First-principles data

Compound & Symmetry & System & Theory & Remark & Substitution energy [eV] \\
\hline
ScInN2 & R-3m & Mg substituting for In, under +1.6% of biaxial strain in the (0001) plane ({111} on the underlying cubic axes), 1 in 7 & DFT-r2SCAN & - & -0.82 \\
Mo4S4Se3Te & P3m1 & bismuth at the molybdenum position (Bi(Mo)) (site 1 of 4), 1-in-12 replacement & PET-OMat-S+D3(BJ) (machine-learned potential) & - & 4.19 \\
Pb7S5Te2 & P-1 & lithium at the lead position (Li(Pb)) (next to 5 S and 1 Te), 1-in-14 replacement & DFT-PBE & doubtful: it includes the strain energy of another functional's geometry & -0.38 \\
MgHg2Zn3S6 & Cm & cadmium at the zinc position (Cd(Zn)) (site 3 of 3), 1-in-6 replacement & PBEsol+D3 & doubtful: it includes the strain energy of another functional's geometry & 0.47 \\
InGaP2 & Cm & Se substituting for P (site 2 of 6), 1 in 18 & MACE-MPA-0 (machine-learned potential) & - & 0.01 \\
TaWSSe3 & P3m1 & chlorine at the sulfur position (Cl(S)), 1-in-4 replacement & DFT (LDA) & doubtful: it includes the strain energy of another functional's geometry & -0.65 \\
CaCl2-type CaBr2 & - & iodine at the bromine position (I(Br)), 1-in-16 replacement & PBE+D4 & - & 0.53 \\
BP & I-4m2 & silicon at the phosphorus position (Si(P)), biaxial ε∥ = +1.6% on (001), doping level 1/16 & DFT-PBE & - & 1.69 \\
IrPtO4 & Cmmm & fluorine at the oxygen position (F(O)) (next to 1 Ir and 2 Pt), 1-in-16 replacement & SevenNet-l3i5 (machine-learned potential) & - & -0.42 \\
TaMoSe4 & P-6m2 & phosphorus at the selenium position (P(Se)) (next to 3 Ta), 1-in-16 replacement & vdW-DF-C09 & doubtful: it includes the strain energy of another functional's geometry & 1.29 \\
NiAs-type NiSb & - & germanium at the antimony position (Ge(Sb)), 1-in-16 replacement & DFT-r2SCAN & - & 0.18 \\
CaPd5 & P6/mmm & strontium at the calcium position (Sr(Ca)), 1-in-6 replacement & PET-OMAD-S (machine-learned potential) & - & 0.02 \\
TiTaMo6 & P4/mmm & Zr substituting for Ti, 1 in 4 & DFT-PBE & - & 0.56 \\
Ga2S2Te & I41md & lead at the gallium position (Pb(Ga)), 1-in-12 replacement & r²SCAN+rVV10 & doubtful: it includes the strain energy of another functional's geometry & 1.76 \\
V3Co2NiSi3 & P3m1 & palladium at the nickel position (Pd(Ni)), 1-in-4 replacement & DFT-PBE & - & 0.65 \\
Ag3Al4 & I4/mmm & gold at the silver position (Au(Ag)) (next to 12 Ag), 1-in-15 replacement & MACE-MPA-0 (machine-learned potential) & - & -0.13 \\